Simulation summary

A Na dopant on an In site (Na_In) in cubic In2O3 (C2-symmetric In site, charge -2, no free-carrier scattering, 1e20 defects/cm³) was studied in PBEsol (partly with r2SCAN force constants) + T-matrix and Boltzmann transport (remark: the same calculation in r2SCAN missed its lab check on dopants that give free carriers; the defect's scattering is probably a little low; the change in the bonds probably reaches beyond the atoms calculated), where its κL (300 K, boundary MFP 20 nm) equals 3.35 W m⁻¹ K⁻¹, its κL (300 K, boundary MFP 100 nm) equals 5.54 W m⁻¹ K⁻¹ and its κL (300 K, boundary MFP 1000 nm) equals 9.25 W m⁻¹ K⁻¹.

Within HISS + one-dimensional multiphonon theory with HSE06 coupling, a Co dopant on an Y site (Co_Y) in C-type Y2O3 (on the Y site with 6 O neighbours at a mean 2.28 Å, net spin 6 μB at charge +2 and 5 μB at charge +1, in a metastable form at charge +1) (remark: the same atoms are lower as another defect; the spin is unsure; a lower electronic state was found; the host also self-traps holes; such values missed their lab check badly, and real capture can be far faster) is found to have a direct NMP hole capture cross section, 300 K, charge state +1 of 7.3e-19 cm².

the reaction Al(CH3CH(CH2)CH3)F* → AlF* + CH3CH(CH2)CH3* on Al-terminated Ni2Al3(10-11) was studied in harmonic transition-state theory on optB88-vdW//rev-vdW-DF2 (remark: the same calculation in rev-vdW-DF2 missed its lab check on barriers), where its log₁₀ of the forward rate constant kf (s⁻¹) at 200 °C equals 5.1, its log₁₀ of the forward rate constant kf (s⁻¹) at 300 °C equals 6.4, its log₁₀ of the forward rate constant kf (s⁻¹) at 400 °C equals 7.4 and its base-10 logarithm of the per-site reverse rate constant in s⁻¹ at 300 °C and unit coverages equals 3.1.

A Cr dopant on a Hf site (Cr_Hf) in ordered Hf0.5Zr0.5O2 [Pc, No. 7] (net spin 1 μB at charge +1 and 2 μB at charge 0) was studied in r2SCAN (remark: from an extrapolated curve; such values missed their lab check), where its ΔE_rel at q = +1, initial geometry q = 0 equals 0.98 eV and its SHR in charge state +1, from the geometry of charge state 0 equals 27.

A C atom (bonded to H, O and 2 C) of intact adsorbed AlMe2(OiPr) on clean m-HfO2(-111) (coverage 0.76 per nm²) was studied in r2SCAN on r2SCAN+rVV10 geometries, where its Bader atomic charge q(C) in the electronic ground state equals 0.53 e, its q_Bader(C) with the core hole (hole charge included) equals -0.57 e and its Bader electrons gained by the adsorbate upon core-hole creation (overestimates the charge transfer) equals 0.14.

Within RPBE + transition-state theory with a kT/h prefactor, a regular Si-N bond near the interface of nitrided SiO2 on Si(001) (0.0 Å into the amorphous SiO2 from interface 2, total charge 0, reaction: Si-N + H2 → Si-H + H-N) (remark: one path at one site in one model; not checked against measurements) is found to have a lg(kf/s⁻¹), ZPE-corrected, at 125 °C of -6.4, a lg(kf/s⁻¹), ZPE-corrected, at 400 °C of 1.7, a log10(k_rev/s⁻¹) with zero-point energy correction at 125 °C of 1.8 and a log10(k_rev/s⁻¹) with zero-point energy correction at 400 °C of 6.6.

a 5-atom In cluster on bare β-Si3N4(0001) (unreacted with the surface) was studied in r2SCAN+rVV10 (remark: this method missed its lab check; the heaped form may be barely stable, or a saddle; the surface is metastable, as it has a lower form), where its energy change on going from the flat-lying to the heaped or upright form equals 1.08 eV.

Within LAK on r2SCAN geometries, an O atom (bonded to 2 In, 1 Ga and 1 Zn at 1.84 to 2.48 Å) in amorphous In-Ga-Zn oxide (In:Ga:Zn = 2:3:1) (defect-free, quenched sample 7) (remark: such values missed their lab check; a learned potential made the glass) is found to have a nuclear quadrupole coupling constant C_Q of ¹⁷O of -1.90 MHz.

the surface reaction CH3CH(CH3)NH2* → CH3CH(CH3)NH* + H* over η2-CuAl(001) (Al/Cu termination, b < c < a setting) was studied in r2SCAN+rVV10//rev-vdW-DF2 (remark: not checked against measurements), where its surface reaction energy ΔE, each adsorbate in its own cell equals -0.09 eV.

a single C atom on free-standing single-layer 1H-MoS2 with a monovacancy in the upper S plane was studied in r2SCAN+rVV10 (remark: r2SCAN+rVV10 missed the one such barrier measured; bonds of the sheet break open; new bonds form within the sheet), where its ETS for permeation (relative to the free atom) equals -2.37 eV.

the reaction Ni(EtCp)2(g) + 3/2 AlI3(g) → NiAl(s) + 1/2 AlI(g) + 7 C2H2(g) + 4 HI(g) was studied in RPBE//rev-vdW-DF2 (remark: this method missed its lab check, putting depositions too far uphill), where its reaction energy without zero-point or thermal corrections equals 17.70 eV, its reaction free energy ΔG(T = 200 °C, pi = 1 bar for each gas) equals 9.89 eV, its reaction free energy ΔG(T = 300 °C, pi = 1 bar for each gas) equals 8.51 eV and its reaction free energy ΔG(T = 400 °C, pi = 1 bar for each gas) equals 7.12 eV.

Within PBEsol on HSE06 geometries, a Si–Ge defect pair (Si_Al–Ge_Al) in AlN (charge +1, spin 1/2, about Cs symmetry, nucleus: N with 3 Al at 1.87 to 1.91 Å and 1 Ge at 1.96 Å, 1.96 Å from the atom with the most spin) (remark: this charge is never the stable one) is found to have an a_iso(¹⁴N) of 57.5 MHz, a nitrogen-14 anisotropic hyperfine parameter (A∥ − a)/2 of 5.95 MHz, a ¹⁴N quadrupole coupling constant e²qQ/h of 1.54 MHz and a site spin magnetisation (Voronoi-cell integration) of 0.133 electrons.

Within RPBE on r2SCAN geometries, Ca migration by the vacancy mechanism in TaN [P-6m2] (on Ta's site, paired with a vacancy of Ta) (remark: not checked against measurements; a structure wasn't relaxed in its final electronic state; activation energies built on it missed their lab check) is found to have an Em in the (001) plane of 3.71 eV, an upper limit on the migration energy for diffusion in all three dimensions of 4.06 eV and a highest transition-state energy among the impurity hops, referenced to the ground-state impurity–vacancy complex of 1.07 eV.

Zn on Si's site in zinc-blende SiGe [F-43m] (an ordered alloy, net spin 1 μB at charge -1 and 0 μB at charge -2) was studied in HISS + one-dimensional multiphonon theory with HSE06 coupling (remark: from an extrapolated curve; other routes probably dominate; such values missed their lab check badly, and real capture can be far faster), where its direct NMP hole capture cross section, 300 K, charge state -2 equals 7.5e-16 cm².

Within B3LYP-D4/C-PCM, F⁻-induced Si–C bond scission in SiF3–CH3 (low-k SiCOH cluster model) in aqueous solution (6 further explicit waters, etchant at 1 mol/L, associative path) (remark: this method missed its lab check) is found to have a rise in G at 25 °C evaluated between the same two points as the ωB97M-V barrier of 139.3 kJ mol⁻¹.

An O atom (neighbours Zn at 1.93 Å (which has 4 O), Zn at 1.96 Å (4 O), Zn at 1.99 Å (4 O), Zn at 2.28 Å (4 O)) in amorphous indium zinc oxide with an atomic In:Zn ratio of 1:5 (defect-free, quenched sample 4, 1 eV broadening, energy scale calibrated to ZnO's measured peak) was studied in r2SCAN with half a core hole (remark: such values missed their lab check; a learned potential made the glass), where its E_onset (O K-edge, σ = 0.25 Mb) equals 531.52 eV, its O K-edge absorption centroid position in the 528–548 eV window equals 538.91 eV, its position of the 1st of 3 absorption peaks at the O K edge equals 534.1 eV, its energy of the 2nd of 3 peaks in the O K-edge XANES equals 537.8 eV and its hν at O K-edge XAS peak 3 of 3 equals 540.3 eV.